Computed values

| formula | symmetry | functional | result |
|---|---|---|---|
| AgGe4Ir3La2 | P-4m2 | DFT (r2SCAN) | Ag 4d PDOS per atom integrated over occupied states 9.7; silver 4d band centre (filled states only, Fermi level at zero) -5.61 eV; Ge 4s PDOS per atom integrated over occupied states 1.4; germanium 4s band centre (filled states only, Fermi level at zero) -9.14 eV; Ge 4p PDOS per atom integrated over occupied states 2.8; germanium 4p band centre (filled states only, Fermi level at zero) -3.57 eV |
| AgPdPtSc | Pmmm | DFT (r2SCAN) | real relative permittivity (n² − k²) at 633 nm 6.9; imaginary dielectric function ε2(633 nm) 37 |